Calculated properties

Task: estimate the WC result for a ruthenium atom occupying an iron lattice site (Ru_Fe) in Al2FeLiO6 (C2/m) (1 out of 5) (remark: not the ground state).
Answer: total spin magnetic moment of the cell 14.99 μB and largest single-site spin moment (m_max) 2.339 μB

Q: What does BEEF-vdW give for neutral interstitial hydrogen (H_i) in FrH2Na (P4/nmm) (supercell of 32 atoms) (remark: doubtful: the cell's symmetry or starting geometry may have kept it from a lower structure)?
A: The total spin magnetic moment of the cell is 1 μB.